Relaxed structures from a DFT study of Pd on Ga's site in InGaAs2 (P-4m2)

They can include metastable forms and reference structures, such as a clean host or a free molecule. Learned potentials proposed many of the starting structures, and made any amorphous part.

A periodic cell (As128Ga63In64Pd, net moment 3 μB), relaxed in HSE06:
256
Lattice="-16.6389 0 11.8529 16.6389 0 11.8529 0 16.6389 -11.8529" pbc="T T T"
As 0 14.559 -10.257
Ga -2.079 14.56 -8.89
In 0 8.318 -5.925
In -4.16 12.479 -5.927
In -0.001 12.478 -5.926
In 4.16 12.478 -5.926
In 0.01 16.636 -5.938
In 4.148 16.636 -5.938
As 0.001 6.239 -4.329
As -4.161 10.399 -4.331
As -0.001 10.398 -4.33
As 4.159 10.398 -4.33
As -8.32 14.559 -4.331
As -4.161 14.558 -4.331
As 0 14.557 -4.331
As 4.159 14.557 -4.331
As 8.32 14.558 -4.331
Ga -2.079 6.241 -2.963
Ga 2.079 6.236 -2.957
Ga -6.24 10.399 -2.963
Ga -2.081 10.4 -2.963
Ga 2.079 10.398 -2.963
Ga 6.24 10.4 -2.963
Ga -10.401 14.557 -2.963
Ga -6.24 14.558 -2.963
Ga -2.082 14.561 -2.963
Ga 2.079 14.559 -2.964
Ga 6.24 14.561 -2.963
Ga 10.399 14.558 -2.963
As -2.081 8.32 -1.595
As 2.079 8.319 -1.593
As -6.24 12.479 -1.594
As -2.08 12.48 -1.595
As 2.079 12.479 -1.595
As 6.239 12.48 -1.595
In -0.004 0.011 0.012
In -0.004 4.149 0.012
In 4.162 4.149 0.011
In -4.162 4.16 0
In -8.32 8.319 0.001
In -4.16 8.319 0.001
In -0.001 8.318 0
In 4.16 8.318 0
In 8.319 8.319 0.001
In -12.479 12.481 0
In -8.32 12.48 0.001
In -4.16 12.479 0.001
In -0.001 12.48 0
In 4.16 12.48 0
In 8.319 12.479 0.001
In 12.478 12.48 0.001
As -4.173 2.08 1.592
As -0.002 2.08 1.622
As 4.161 2.08 1.622
As -8.321 6.239 1.595
As -4.16 6.24 1.595
As 0.001 6.24 1.596
As 4.158 6.24 1.596
As 8.319 6.24 1.595
As -12.48 10.399 1.595
As -8.321 10.399 1.596
As -4.16 10.399 1.596
As -0.001 10.4 1.595
As 4.16 10.4 1.595
As 8.318 10.399 1.596
As 12.479 10.399 1.596
As -12.481 14.559 1.596
As -8.32 14.559 1.595
As -4.159 14.56 1.595
As 0 14.56 1.595
As 4.159 14.56 1.595
As 8.318 14.559 1.595
As 12.478 14.559 1.595
Ga -2.091 2.08 2.959
Pd 2.079 2.08 2.963
Ga -10.401 6.239 2.963
Ga -6.24 6.239 2.962
Ga -2.079 6.238 2.963
Ga 2.08 6.25 2.967
Ga 6.238 6.238 2.963
Ga 10.399 6.239 2.962
Ga -10.401 10.399 2.965
Ga -6.24 10.399 2.963
Ga -2.08 10.4 2.965
Ga 2.079 10.407 2.961
Ga 6.238 10.399 2.965
Ga 10.399 10.399 2.963
Ga 14.559 10.399 2.964
Ga -14.56 14.549 2.967
Ga -10.401 14.561 2.963
Ga -6.24 14.56 2.962
Ga -2.08 14.56 2.964
Ga 2.079 14.562 2.963
Ga 6.238 14.559 2.964
Ga 10.399 14.56 2.962
As -2.08 0.001 4.331
As 2.079 -0.001 4.304
As -6.24 4.16 4.332
As -2.08 4.159 4.331
As 2.08 4.161 4.304
As 6.239 4.159 4.331
As -10.401 8.319 4.332
As -6.24 8.319 4.331
As -2.08 8.319 4.331
As 2.08 8.332 4.334
As 6.239 8.319 4.331
As 10.399 8.319 4.331
As -14.56 12.467 4.334
As -10.4 12.479 4.331
As -6.24 12.48 4.331
As -2.08 12.48 4.332
As 2.079 12.484 4.333
As 6.238 12.48 4.332
As 10.399 12.48 4.331
As 14.558 12.479 4.331
In -8.32 -0.001 5.927
In -4.159 -0.001 5.927
In 8.317 -0.001 5.927
In -12.48 4.159 5.929
In -8.32 4.16 5.927
In -4.159 4.161 5.926
In 0.011 4.162 5.915
In 4.149 4.163 5.915
In 8.317 4.161 5.927
In 12.479 4.16 5.927
In -12.48 8.318 5.928
In -8.32 8.32 5.926
In -4.16 8.32 5.926
In -0.001 8.321 5.927
In 4.16 8.321 5.927
In 8.319 8.32 5.926
In 12.479 8.32 5.926
In -8.321 12.479 5.926
In -4.16 12.479 5.926
In 0 12.481 5.928
In 4.159 12.481 5.928
In 8.319 12.479 5.926
As -12.481 2.08 7.525
As -8.319 2.08 7.521
As -4.159 2.08 7.52
As 0.002 2.08 7.51
As 4.157 2.08 7.51
As 8.318 2.08 7.52
As 12.478 2.08 7.522
As -12.482 6.239 7.524
As -8.32 6.24 7.522
As -4.161 6.24 7.521
As 0 6.241 7.521
As 4.159 6.241 7.522
As 8.32 6.24 7.522
As 12.479 6.24 7.522
As -8.32 10.399 7.521
As -4.161 10.399 7.521
As -0.001 10.401 7.522
As 4.159 10.401 7.523
As 8.319 10.399 7.521
As -4.16 14.559 7.522
As 0.001 14.56 7.524
As 4.157 14.56 7.524
Ga -14.56 2.08 8.898
Ga -10.399 2.08 8.89
Ga -6.239 2.08 8.889
Ga -2.077 2.08 8.883
Ga 2.079 2.08 8.882
Ga 6.235 2.08 8.884
Ga 10.397 2.08 8.89
Ga 14.558 2.08 8.891
Ga -10.401 6.241 8.89
Ga -6.24 6.24 8.89
Ga -2.082 6.238 8.889
Ga 2.079 6.24 8.889
Ga 6.241 6.238 8.89
Ga 10.399 6.24 8.89
Ga -6.24 10.399 8.89
Ga -2.081 10.399 8.889
Ga 2.079 10.4 8.89
Ga 6.24 10.399 8.89
Ga -2.079 14.558 8.89
Ga 2.079 14.563 8.896
As -10.398 0 10.258
As -6.238 0 10.257
As -2.079 0.002 10.256
As 2.079 0.001 10.255
As 6.238 0.002 10.256
As 10.397 0 10.257
As -14.56 4.157 10.269
As -10.398 4.16 10.258
As -6.238 4.16 10.257
As -2.079 4.158 10.255
As 2.079 4.158 10.255
As 6.238 4.158 10.256
As 10.397 4.16 10.257
As 14.556 4.16 10.258
As -10.399 8.32 10.258
As -6.24 8.32 10.258
As -2.081 8.319 10.257
As 2.079 8.32 10.258
As 6.239 8.319 10.258
As 10.399 8.32 10.259
As -6.24 12.479 10.258
As -2.081 12.478 10.258
As 2.079 12.48 10.26
As 6.24 12.478 10.258
In -12.477 0.011 11.865
In -8.318 0 11.853
In -4.159 0 11.852
In 0.001 0 11.851
In 4.158 0 11.851
In 8.317 0 11.852
In 12.477 -0.001 11.853
In -8.318 4.16 11.852
In -4.158 4.16 11.852
In 0.001 4.16 11.851
In 4.158 4.16 11.851
In 8.317 4.159 11.852
In -4.16 8.319 11.853
In -0.001 8.319 11.852
In 4.159 8.319 11.853
In -0.002 12.481 11.853
As -8.307 2.08 13.445
As -4.155 2.08 13.447
As 0.001 2.08 13.447
As 4.158 2.08 13.447
As 8.314 2.08 13.447
As -4.159 6.239 13.447
As 0 6.239 13.447
As 4.159 6.239 13.448
As -0.001 10.399 13.448
Ga -10.389 2.08 14.812
Ga -6.232 2.08 14.818
Ga -2.077 2.08 14.817
Ga 2.079 2.08 14.817
Ga 6.236 2.08 14.818
Ga 10.391 2.08 14.819
Ga -2.08 6.239 14.816
Ga 2.079 6.237 14.815
Ga 2.079 10.392 14.814
As -10.4 0.001 16.184
As -6.24 0 16.185
As -2.08 0 16.185
As 2.079 0.001 16.186
As 6.238 0 16.185
As 10.399 0 16.185
As -6.24 4.16 16.185
As -2.08 4.16 16.185
As 2.079 4.159 16.186
As 6.238 4.16 16.185
As -2.08 8.319 16.185
As 2.079 8.315 16.185
In -4.16 0 17.78
In -0.001 0.001 17.782
In 4.159 0.001 17.782
In -0.001 4.159 17.782
As 0 2.08 19.378
As -2.083 0 22.111
As 2.079 0.003 22.122

A periodic cell (As128Ga63In64Pd, net moment 1 μB), relaxed in HSE06:
256
Lattice="-16.6389 0 11.8529 16.6389 0 11.8529 0 16.6389 -11.8529" pbc="T T T"
As -0.006 14.518 -10.256
As 2.079 16.501 -7.676
As -2.098 16.627 -7.527
In 0.033 16.627 -6.004
In 4.126 16.627 -6.004
In -0.008 12.462 -5.927
In -4.171 16.632 -5.925
As 0.007 14.564 -4.362
As 4.152 14.564 -4.362
As 0.006 6.228 -4.311
As -4.163 10.397 -4.335
As -0.004 10.388 -4.328
As 4.162 10.388 -4.328
As -8.332 14.567 -4.316
As -4.167 14.554 -4.334
As 8.326 14.554 -4.334
Ga -6.24 10.399 -2.964
Ga -2.085 10.4 -2.967
Ga 2.079 10.399 -2.964
Ga -6.244 14.558 -2.96
Ga -2.076 14.566 -2.984
Ga 2.079 14.56 -2.984
Ga 6.234 14.566 -2.984
Ga 10.403 14.558 -2.96
Ga -2.068 6.229 -2.938
Ga 2.079 6.228 -2.93
Ga -10.413 14.57 -2.938
As -2.09 8.326 -1.596
As 2.079 8.326 -1.589
As -6.238 12.478 -1.594
As -2.077 12.488 -1.608
As 2.079 12.486 -1.606
As 6.236 12.488 -1.608
In -4.164 4.162 0.006
In -4.165 8.324 0.004
In -0.011 8.342 -0.009
In 4.169 8.342 -0.009
In 8.324 8.324 0.004
In -8.315 12.475 0.004
In -4.154 12.485 -0.005
In -0.001 12.494 -0.01
In 4.16 12.494 -0.01
In 8.313 12.485 -0.005
In 12.474 12.475 0.004
In -8.316 16.636 0.006
In 12.475 16.636 0.006
In 0.02 0.024 0.091
In 0.02 4.135 0.091
In 4.139 4.135 0.091
As -4.18 2.08 1.595
As -8.331 6.233 1.589
As -4.17 6.244 1.597
As 8.328 6.244 1.597
As -0.006 6.28 1.597
As 4.164 6.28 1.597
As -12.479 10.377 1.591
As -8.321 10.392 1.595
As -4.159 10.407 1.595
As -0.001 10.421 1.591
As 4.16 10.421 1.591
As 8.318 10.407 1.595
As 12.48 10.392 1.595
As -12.475 14.518 1.597
As -8.31 14.554 1.597
As -4.15 14.566 1.589
As 0.003 14.573 1.586
As 4.156 14.574 1.586
As 8.308 14.566 1.589
As 12.469 14.554 1.597
As 0.038 2.08 1.745
As 4.12 2.08 1.745
Ga -2.113 2.08 2.98
Ga -6.252 6.238 2.961
Ga -2.087 6.254 2.961
Ga 6.245 6.254 2.961
Ga 2.079 6.402 2.953
Ga -10.402 10.385 2.964
Ga -6.24 10.399 2.964
Ga -2.079 10.414 2.964
Ga 6.237 10.414 2.964
Ga 10.399 10.399 2.964
Ga 2.079 10.468 2.958
Ga -14.56 14.397 2.952
Ga -10.394 14.544 2.961
Ga 14.552 14.544 2.961
Ga -6.229 14.561 2.961
Ga -2.073 14.569 2.961
Ga 2.079 14.589 2.96
Ga 6.231 14.569 2.961
Ga 10.387 14.561 2.961
Pd 2.079 2.08 3.19
As 2.079 4.298 4.177
As -6.253 4.16 4.334
As -2.098 4.171 4.326
As 6.257 4.171 4.326
As -10.404 8.306 4.335
As -6.249 8.316 4.332
As -2.086 8.332 4.33
As 6.245 8.332 4.33
As 10.408 8.316 4.332
As 2.079 8.426 4.347
As -14.56 12.372 4.347
As -10.394 12.466 4.33
As -6.231 12.482 4.332
As -2.076 12.492 4.335
As 2.079 12.527 4.339
As 6.234 12.492 4.335
As 10.39 12.482 4.332
As 14.553 12.466 4.33
As -10.382 16.627 4.326
In 0.033 4.172 5.849
In 4.126 4.172 5.849
In -8.33 0.004 5.936
In -12.483 4.152 5.942
In -8.33 4.156 5.936
In -4.171 4.166 5.927
In 8.329 4.166 5.927
In 12.489 4.156 5.936
In -16.638 8.303 5.936
In -12.481 8.303 5.936
In -8.327 8.31 5.933
In -4.167 8.323 5.922
In -0.008 8.337 5.926
In 4.167 8.337 5.926
In 8.325 8.323 5.922
In 12.486 8.31 5.933
In -12.472 12.462 5.926
In -8.314 12.476 5.922
In -4.153 12.489 5.933
In 0 12.496 5.936
In 4.158 12.496 5.936
In 8.312 12.489 5.933
In 12.472 12.476 5.922
In -8.31 16.632 5.927
As 0.019 2.08 7.447
As 4.14 2.08 7.447
As -12.486 2.08 7.547
As -8.333 2.08 7.539
As -4.165 2.08 7.512
As 8.324 2.08 7.512
As 12.491 2.08 7.539
As -12.486 6.228 7.542
As -8.332 6.231 7.537
As -4.167 6.244 7.519
As 0.007 6.235 7.491
As 4.152 6.235 7.491
As 8.326 6.244 7.519
As 12.491 6.231 7.537
As -8.317 10.397 7.518
As -4.163 10.402 7.518
As -0.004 10.41 7.525
As 4.162 10.41 7.525
As 8.322 10.402 7.518
As -4.148 14.567 7.537
As 0.006 14.57 7.542
As 4.153 14.57 7.542
Ga -2.062 2.08 8.844
Ga 2.079 2.08 8.843
Ga 6.22 2.08 8.844
Ga -14.56 2.08 8.932
Ga -10.411 2.08 8.922
Ga -6.242 2.08 8.891
Ga 10.4 2.08 8.891
Ga 14.569 2.08 8.922
Ga -10.413 6.229 8.915
Ga -6.244 6.24 8.893
Ga -2.076 6.232 8.869
Ga 2.079 6.239 8.869
Ga 6.234 6.232 8.869
Ga 10.403 6.24 8.893
Ga -10.395 10.4 8.886
Ga -6.24 10.399 8.889
Ga -2.085 10.398 8.886
Ga 2.079 10.4 8.889
Ga 6.244 10.398 8.886
Ga -2.068 14.57 8.915
Ga 2.079 14.57 8.923
As -2.071 0.009 10.232
As 2.079 0.007 10.229
As 6.23 0.009 10.232
As -2.071 4.151 10.232
As 2.079 4.152 10.229
As 6.23 4.151 10.232
As -2.077 8.311 10.245
As 2.079 8.313 10.247
As 6.236 8.311 10.245
As -10.424 0.009 10.304
As -6.238 0 10.259
As 10.397 0 10.259
As -14.56 4.152 10.312
As -10.424 4.151 10.304
As -6.238 4.16 10.258
As 10.397 4.16 10.258
As 14.583 4.151 10.304
As -10.391 8.326 10.257
As -6.238 8.321 10.259
As 10.396 8.321 10.259
As -6.242 12.478 10.259
As -2.09 12.473 10.257
As 2.079 12.473 10.264
As 6.248 12.473 10.257
In -4.148 0.005 11.84
In 0.005 0.007 11.834
In 4.154 0.007 11.834
In 8.306 0.005 11.84
In -4.148 4.155 11.84
In 0.005 4.153 11.834
In 4.154 4.153 11.834
In 8.306 4.155 11.84
In -4.154 8.314 11.848
In -0.001 8.305 11.843
In 4.16 8.305 11.843
In 8.313 8.314 11.848
In -0.011 12.456 11.844
In 4.169 12.456 11.844
In -12.5 0.024 11.944
In -8.316 4.162 11.858
As -8.3 2.08 13.448
As -4.147 2.08 13.442
As 0.004 2.08 13.438
As 4.155 2.08 13.438
As 8.306 2.08 13.442
As -4.15 6.233 13.441
As 0.003 6.225 13.439
As 4.156 6.225 13.439
As -0.001 10.377 13.444
Ga -10.368 2.08 14.833
Ga -6.222 2.08 14.82
Ga -2.07 2.08 14.816
Ga 2.079 2.08 14.814
Ga 6.229 2.08 14.816
Ga 10.381 2.08 14.82
Ga -6.229 6.238 14.813
Ga -2.073 6.23 14.814
Ga 2.079 6.21 14.813
Ga 6.231 6.23 14.814
Ga 2.079 10.33 14.811
Ga -2.079 10.385 14.817
As -6.227 0 16.187
As -2.072 0.005 16.19
As 2.079 0.014 16.193
As 6.231 0.005 16.19
As 10.386 0 16.187
As 2.079 4.145 16.193
As -6.227 4.16 16.187
As -2.072 4.155 16.19
As 6.231 4.155 16.19
As -2.076 8.306 16.188
As 2.079 8.272 16.192
In -4.15 0.004 17.789
In 0.003 0.008 17.794
In 4.156 0.008 17.795
In 0.003 4.151 17.794
As 0.006 2.08 19.4
As -2.056 0.009 22.157
As 2.079 0.007 22.165

A periodic cell (As128Ga63In64Pd, charge -1, net moment 2 μB), relaxed in r2SCAN:
256
Lattice="-16.6121 0 11.8449 16.6121 0 11.8449 0 16.6121 -11.8449" pbc="T T T"
As 0.008 14.52 -10.242
Ga -2.067 14.537 -8.886
As 2.075 16.504 -7.601
In 0.046 16.585 -5.966
In 4.105 16.585 -5.967
In -0.001 8.297 -5.916
In -4.152 12.46 -5.926
In -0.002 12.45 -5.916
In 4.154 12.451 -5.916
As 0.002 6.224 -4.314
As -4.155 10.383 -4.327
As -0.003 10.374 -4.318
As 4.155 10.374 -4.318
As -8.308 14.537 -4.321
As -4.153 14.536 -4.326
As -0.003 14.531 -4.323
As 4.155 14.532 -4.323
As 8.305 14.537 -4.326
Ga -2.075 6.222 -2.953
Ga -6.23 10.382 -2.962
Ga -2.081 10.378 -2.96
Ga 2.076 10.375 -2.956
Ga -10.385 14.543 -2.953
Ga -6.228 14.536 -2.963
Ga -2.075 14.532 -2.964
Ga 2.076 14.528 -2.966
Ga 6.227 14.532 -2.964
Ga 10.38 14.536 -2.963
Ga 2.076 6.216 -2.94
As -2.08 8.306 -1.598
As 2.076 8.304 -1.592
As -6.23 12.459 -1.599
As -2.081 12.457 -1.599
As 2.076 12.456 -1.597
As 6.232 12.457 -1.599
In -4.151 4.151 -0.001
In -8.306 8.307 0.003
In -4.154 8.303 0.002
In -0.005 8.307 0.003
In 4.157 8.308 0.003
In 8.306 8.303 0.002
In -12.455 12.458 0.003
In -8.306 12.462 0.002
In -4.154 12.458 0.002
In -0.003 12.463 -0.002
In 4.155 12.463 -0.002
In 8.306 12.458 0.002
In 12.458 12.462 0.002
In 0.004 0.031 0.053
In 0.004 4.121 0.055
In 4.148 4.122 0.054
As -4.156 2.077 1.599
As -8.31 6.225 1.595
As -4.153 6.228 1.6
As 0.008 6.246 1.604
As 4.144 6.246 1.603
As 8.305 6.228 1.6
As -12.46 10.373 1.598
As -8.307 10.383 1.601
As -4.153 10.382 1.601
As 0 10.393 1.598
As 4.151 10.393 1.599
As 8.305 10.382 1.601
As 12.459 10.383 1.601
As -12.468 14.52 1.603
As -8.308 14.537 1.599
As -4.151 14.54 1.595
As 0 14.545 1.594
As 4.151 14.544 1.594
As 8.302 14.54 1.595
As 12.46 14.538 1.599
As 0.06 2.076 1.671
As 4.093 2.076 1.669
Ga -2.055 2.076 2.941
Ga -6.23 6.225 2.957
Ga -2.068 6.229 2.959
Ga 6.219 6.228 2.959
Ga 2.076 6.334 2.995
Ga -10.387 10.38 2.963
Ga -6.23 10.383 2.963
Ga -2.074 10.385 2.964
Ga 2.076 10.439 2.965
Ga 6.225 10.385 2.964
Ga 10.382 10.383 2.963
Ga 14.538 10.38 2.963
Ga -14.536 14.432 2.994
Ga -10.393 14.537 2.958
Ga -6.23 14.539 2.957
Ga -2.074 14.54 2.959
Ga 6.226 14.54 2.959
Ga 10.382 14.539 2.957
Ga 2.076 14.561 2.96
Pd 2.077 2.076 3.133
As 2.076 4.261 4.244
As -2.069 0 4.319
As -6.23 4.152 4.324
As -2.069 4.152 4.319
As 6.22 4.152 4.318
As -10.385 8.301 4.324
As -6.232 8.303 4.322
As -2.076 8.308 4.324
As 6.227 8.308 4.324
As 10.383 8.303 4.322
As 2.076 8.398 4.339
As -14.536 12.368 4.339
As -10.385 12.457 4.324
As -6.229 12.462 4.322
As -2.075 12.465 4.325
As 2.076 12.501 4.33
As 6.227 12.464 4.325
As 10.381 12.462 4.322
As 14.537 12.457 4.324
In -8.305 0.002 5.924
In -4.142 -0.001 5.914
In 8.293 -0.001 5.913
In -12.459 4.147 5.932
In -8.305 4.151 5.925
In -4.141 4.154 5.914
In 0.047 4.181 5.878
In 4.105 4.181 5.879
In 8.293 4.154 5.913
In 12.457 4.151 5.925
In -12.46 8.297 5.929
In -8.307 8.303 5.922
In -4.152 8.305 5.92
In -0.002 8.315 5.93
In 4.153 8.315 5.93
In 8.304 8.305 5.92
In 12.459 8.303 5.922
In -8.308 12.46 5.92
In -4.153 12.462 5.922
In -0.001 12.469 5.929
In 4.153 12.469 5.929
In 8.305 12.462 5.922
As -12.463 2.076 7.536
As -8.309 2.076 7.526
As -4.15 2.077 7.512
As 0.015 2.077 7.466
As 4.136 2.077 7.466
As 8.302 2.076 7.512
As 12.461 2.077 7.527
As -12.462 6.224 7.531
As -8.308 6.228 7.524
As -4.154 6.229 7.519
As -0.003 6.234 7.523
As 4.155 6.234 7.523
As 8.305 6.228 7.519
As 12.46 6.228 7.524
As -8.305 10.382 7.518
As -4.156 10.383 7.518
As -0.004 10.391 7.528
As 4.155 10.391 7.527
As 8.307 10.383 7.518
As -4.153 14.537 7.524
As 0.001 14.542 7.531
As 4.15 14.541 7.531
Ga -2.054 2.076 8.848
Ga 2.076 2.076 8.848
Ga 6.206 2.076 8.848
Ga -14.537 2.076 8.915
Ga -10.384 2.076 8.899
Ga -6.225 2.077 8.879
Ga 10.376 2.077 8.879
Ga 14.536 2.077 8.899
Ga -10.385 6.222 8.892
Ga -6.229 6.229 8.882
Ga -2.076 6.233 8.881
Ga 2.076 6.237 8.879
Ga 6.227 6.234 8.881
Ga 10.38 6.229 8.881
Ga -10.38 10.378 8.885
Ga -6.23 10.382 8.883
Ga -2.081 10.387 8.885
Ga 2.076 10.389 8.889
Ga 6.233 10.387 8.885
Ga -2.076 14.543 8.892
Ga 2.076 14.549 8.904
As -6.229 0 10.244
As -2.072 0.006 10.23
As 2.076 0.004 10.23
As 6.224 0.006 10.231
As 10.381 0 10.245
As -2.072 4.147 10.23
As 2.076 4.149 10.23
As 6.224 4.147 10.23
As -6.23 4.153 10.245
As 10.381 4.153 10.245
As -10.38 8.306 10.247
As -6.23 8.306 10.246
As -2.081 8.308 10.246
As 2.076 8.309 10.248
As 6.233 8.308 10.247
As 10.382 8.306 10.246
As -6.231 12.459 10.246
As -2.081 12.459 10.247
As 6.232 12.459 10.246
As -10.396 0 10.261
As -14.536 4.151 10.278
As -10.396 4.153 10.261
As 14.548 4.153 10.262
As 2.076 12.461 10.252
In -8.309 0.003 11.843
In -4.146 0.004 11.835
In 0.002 0.004 11.832
In 4.15 0.004 11.832
In 8.298 0.004 11.835
In 12.461 0.003 11.844
In -4.146 4.149 11.835
In 0.002 4.15 11.832
In 4.149 4.15 11.832
In 8.298 4.149 11.835
In -8.31 4.151 11.844
In -4.154 8.307 11.847
In -0.003 8.302 11.843
In 4.155 8.302 11.843
In -0.005 12.458 11.848
In -12.464 0.031 11.898
As -8.304 2.077 13.444
As -4.149 2.076 13.441
As 0.001 2.076 13.438
As 4.15 2.077 13.438
As 8.301 2.076 13.441
As -4.151 6.225 13.439
As 0 6.221 13.439
As 4.151 6.221 13.438
As 0 10.373 13.443
Ga -10.406 2.077 14.785
Ga -6.229 2.077 14.803
Ga -2.073 2.077 14.805
Ga 2.076 2.076 14.805
Ga 6.225 2.076 14.805
Ga 10.381 2.077 14.804
Ga -6.23 6.226 14.802
Ga -2.075 6.225 14.804
Ga 2.076 6.204 14.805
Ga 6.226 6.225 14.804
Ga 2.076 10.327 14.81
As -10.392 0.001 16.163
As -6.231 0.001 16.169
As -2.076 0.002 16.171
As 2.076 0.012 16.175
As 6.227 0.002 16.171
As 10.382 0.001 16.169
As 2.076 4.14 16.175
As -6.231 4.152 16.169
As -2.076 4.151 16.171
As 6.227 4.151 16.171
As -2.075 8.301 16.169
As 2.076 8.264 16.174
In -4.155 0.002 17.769
In -0.002 0.005 17.777
In 4.153 0.005 17.777
In -0.002 4.148 17.777
As 0.002 2.077 19.38
As -2.064 0 22.106
As 2.076 0.002 22.123
